{"formula": "Tl3TeBr", "sg": "C2/m", "xc": "r²SCAN+SOC", "effective mass of electrons [mₑ]": 0.39}